First-principles data

* AlN, pair made of substitutional Sc on the Al site and a missing Al atom, charge -1, spin 1, about Cs symmetry, nucleus: N with 4 Al at 1.88 to 1.90 Å, 2.9 Å from the atom with the most spin, mean of 2 alike: HSE06 principal component of A(¹⁴N) with the smallest absolute value 0.79 MHz, ¹⁴N principal hyperfine coupling constant (middle by magnitude) 0.80 MHz, A(¹⁴N) principal value (largest in magnitude) 3.89 MHz, core contribution to A_iso(¹⁴N) -0.93 MHz